First-principles data

bare Au(111), ordered monolayer of the thiol C10H5F17S (R-SH → RS* + ½ H2, R = 1H,1H,2H,2H-perfluorodecyl) / rev-vdW-DF2 (remark: this kind of calculation missed its lab check; without the metal adatoms that real thiolates bind; without the herringbone reconstruction) / packing density with the lowest energy per molecule (out of 2.29, 2.75 and 3.43): 2.29 molecules/nm²
pristine TiN(100), ordered monolayer of the phosphonic acid C12H27O3P (R-PO(OH)2 → RPO3H* + ½ H2, R = dodecyl) / r2SCAN+rVV10 on rev-vdW-DF2 geometries (remark: this kind of calculation missed its lab check) / packing density with the lowest energy per molecule (out of 3.2, 3.74 and 4.48): 4.48 molecules/nm²
bare Mo(110), ordered monolayer of the phosphonic acid C11H23O3P (R-PO(OH)2 → RPO3H* + ½ H2, R = undec-10-enyl) / rev-vdW-DF2 (remark: this kind of calculation missed its lab check) / packing density with the lowest energy per molecule (out of 3.58, 4.09 and 4.77): 4.77 molecules/nm²
clean alpha-Al$_2$O$_3$ (0001), ordered monolayer of C6H6O (R-OH → RO* + H*, R = phenyl, H* on a surface anion) / r2SCAN+rVV10 on rev-vdW-DF2 geometries (remark: this kind of calculation missed its lab check) / packing density with the lowest energy per molecule (out of 2.56, 3.41 and 5.11): 3.41 molecules/nm²
bare W(110) surface, ordered monolayer of the amine C8H19N (R-NH2 → RNH2*, R = octyl) / optB88-vdW on rev-vdW-DF2 geometries (remark: this kind of calculation missed its lab check) / packing density with the lowest energy per molecule (out of 3.54, 4.04 and 4.72): 3.54 molecules/nm²
bare Cu2O(111), ordered monolayer of the amine C8H19N (R-NH2 → RNH2*, R = octyl) / rev-vdW-DF2 (remark: this kind of calculation missed its lab check; a non-stoichiometric surface may be more stable; at one density or more, not every molecule is bonded to the surface; at one density or more, includes a rearrangement of the surface) / packing density with the lowest energy per molecule (out of 3.23 and 4.84): 3.23 molecules/nm²
HfO$_2$(-111) (monoclinic, clean surface), ordered monolayer of the alcohol C4H10O (R-OH → RO* + H*, R = butyl, H* on a surface anion) / rev-vdW-DF2 (remark: this kind of calculation missed its lab check; at one density or more, protons moved, so the layer isn't quite the equation's product) / packing density with the lowest energy per molecule (out of 2.29 and 4.58): 2.29 molecules/nm²
bare Cu(111) surface, ordered monolayer of the phosphonic acid C6H7O3P (R-PO(OH)2 → RPO3H* + ½ H2, R = phenyl) / BEEF-vdW on rev-vdW-DF2 geometries (remark: this kind of calculation missed its lab check) / packing density with the lowest energy per molecule (out of 3.64, 4.55 and 5.21): 3.64 molecules/nm²
bare Ag(111) surface, ordered monolayer of the phosphonic acid C10H6F17O3P (R-PO(OH)2 → RPO3H* + ½ H2, R = 1H,1H,2H,2H-perfluorodecyl) / rev-vdW-DF2 (remark: this kind of calculation missed its lab check) / packing density with the lowest energy per molecule (out of 2.32, 2.78 and 3.47): 3.47 molecules/nm²
bare Co(0001) surface, ordered monolayer of the phosphonic acid C4H11O3P (R-PO(OH)2 → RPO3H* + ½ H2, R = butyl) / r2SCAN+rVV10 on rev-vdW-DF2 geometries (remark: this kind of calculation missed its lab check) / packing density with the lowest energy per molecule (out of 3.17, 3.81 and 4.76): 4.76 molecules/nm²
WO$_3$(001) (monoclinic, clean surface), ordered monolayer of the carboxylic acid C13H26O2 (R-COOH → RCOO* + H*, R = dodecyl, H* on a surface anion) / optB88-vdW on rev-vdW-DF2 geometries (remark: this kind of calculation missed its lab check; at one density or more, protons moved, so the layer isn't quite the equation's product) / packing density with the lowest energy per molecule (out of 1.84 and 3.69): 3.69 molecules/nm²
bare monoclinic ZrO2(-111), ordered monolayer of the phosphonic acid C2H7O3P (R-PO(OH)2 → RPO3H* + H*, R = ethyl, H* on a surface anion) / r2SCAN+rVV10 on rev-vdW-DF2 geometries (remark: this kind of calculation missed its lab check; at one density or more, a proton has passed between the heads, so the equation gives their average form; at one density or more, protons moved, so the layer isn't quite the equation's product) / packing density with the lowest energy per molecule (out of 2.25 and 4.51): 2.25 molecules/nm²
bare Pt(111), ordered monolayer of the thiol C6H6S (R-SH → RS* + ½ H2, R = phenyl) / BEEF-vdW on rev-vdW-DF2 geometries (remark: this kind of calculation missed its lab check) / packing density with the lowest energy per molecule (out of 3.75, 4.28 and 5): 3.75 molecules/nm²
α-quartz SiO2(0001) with 9.7 geminal silanols per nm², ordered monolayer of the silanetriol C6H7F9O3Si (O-H* + R-Si(OH)3 → O-Si(OH)2R* + H2O, R = 1H,1H,2H,2H-perfluorohexyl) / rev-vdW-DF2 (remark: this kind of calculation missed its lab check; the silanes aren't cross-linked) / packing density with the lowest energy per molecule (out of 2.44 and 3.25): 2.44 molecules/nm²
bare Ru(0001) surface, ordered monolayer of the carboxylic acid C13H10O2 (R-COOH → RCOO* + ½ H2, R = biphenyl-4-yl) / rev-vdW-DF2 (remark: this kind of calculation missed its lab check) / packing density with the lowest energy per molecule (out of 3.17, 3.97 and 4.54): 4.54 molecules/nm²
clean anatase TiO$_2$(101) surface, ordered monolayer of the alcohol C4H10O (R-OH → RO* + H*, R = butyl, H* on a surface anion) / optB88-vdW on rev-vdW-DF2 geometries (remark: this kind of calculation missed its lab check; at one density or more, protons moved, so the layer isn't quite the equation's product) / packing density with the lowest energy per molecule (out of 2.58, 3.45 and 5.17): 2.58 molecules/nm²
bare Ir(111) surface, ordered monolayer of the thiol C8H18S (R-SH → RS* + ½ H2, R = octyl) / BEEF-vdW on rev-vdW-DF2 geometries (remark: this kind of calculation missed its lab check) / packing density with the lowest energy per molecule (out of 3.93, 4.49 and 5.24): 3.93 molecules/nm²